Simulation summary

Task: estimate the DFT (PBEsol) result for an In substitutional on Ga (In(Ga)) in Co3GaAl3 in R-3m (1 in 4).
Answer: substitutional energy 1.07 eV